Q: What does r2SCAN give for neutral antisite niobium on the zinc sublattice (Nb_Zn) in tetragonal ZnPd₆Nb (P4/mmm) (supercell size: 32 atoms, reference: pure elements)?
A: The E_f is 0.1 eV.

Q: What does LDA give for a neutral Te vacancy (site 3 of 4) in Mo3VTe8 (Pmm2) (24-atom cell, from the pure elements) (remark: doubtful: it includes the strain energy of another functional's geometry)?
A: The E_f is 2.3 eV.

Task: estimate the TPSS result for CsKPdH2 (I4mm) (remark: doubtful: it includes the strain energy of another functional's geometry).
Answer: ΔE_f -0.2 eV atom⁻¹

Q: What does HSE06 give for monoclinic Ni₂Co₂Ir₄Al₅Sc₃ (Pm)?
A: The calculated energy band gap is 0.0 eV.

Q: What does PET-OMat-S (machine-learned potential) give for monoclinic CrMoP₄ (Cm)?
A: The cell volume per atom is 14 A^3/atom.

Task: estimate the SevenNet-0 (machine-learned potential) result for tetragonal Rb₂AsOF₅(100) surface (I4mm) (film thickness 8.9 Å).
Answer: γ_surf 0.1 J/m^2

Q: What does HSE06+D3(BJ) give for Ta substituting for Nb in NbWV2S8 (P3m1) (1 in 4)?
A: The largest on-site spin moment is 1.049 μ_B.

Q: What does r2SCAN give for tetragonal NbTi (P4/mmm)?
A: The DOS near E_F (about ±0.2 eV) is 1.405 states/eV per atom and the Fermi-surface average of v_F is 4.273 10⁵ m/s.

Q: What does r2SCAN give for cadmium substituting for gallium (Cd_Ga) in rhombohedral AlGaBa₂ (R3m) (1 out of 7)?
A: The a-axis length is 4.536 Å, the length of lattice vector c is 27.81 Å, the average distance from the dopant site to its 3 nearest neighbors is 2.715 Å and the volumetric strain based on volume per atom is 1.567 %.

Task: estimate the PBEsol result for a neutral interstitial xenon atom (Xeᵢ) in tetragonal ZrHfGe₂As₂ (P4mm) (supercell size: 24 atoms, reference: pure elements).
Answer: E_f 8.2 eV

Q: What does PBEsol give for tetragonal La₅PSb₄ (I4/mmm)?
A: The ΔE_f is -1.3 eV atom⁻¹.

Task: estimate the PBEsol+D3(BJ) result for Cu substituting for Ca in Ca3PBr3 (Pm-3m) (8.33% Cu) (remark: doubtful: the moment doesn't fit the electron count, so bands are partly filled on this k-mesh).
Answer: total spin moment m_s of the cell 0.820 μ_B and largest on-site spin moment 0.267 μ_B